Formula; Space group; Method; Result
triclinic MnFe2Ti3P6O24; P1, #1; r2SCAN+U; "electrons per atom (filled shells, Mn 3d) 5.2; band centre from the valence band top (filled shells, Mn 3d) -1.76 eV; electrons per atom (filled shells, Fe 3d) 6.1; band centre from the valence band top (filled shells, Fe 3d) -4.21 eV; electrons per atom (filled shells, Ti 3d) 1.9; band centre from the valence band top (filled shells, Ti 3d) -5.95 eV"
orthorhombic Ru6MgSi5; Immm, #71; DFT (r2SCAN); resistivity times mean free path along worst axis 16.9 ×10⁻¹⁶ Ω m²
monoclinic Ba6Sb2AsTe; P21/c, #14; r2SCAN+rVV10; formation energy -1.34 eV per atom
orthorhombic Zn6La5Sr; Cmmm, #65; DFT (r2SCAN); "nearest neighbours (La–Zn) 3.20 Å; nearest neighbours (Sr–Zn) 3.32 Å"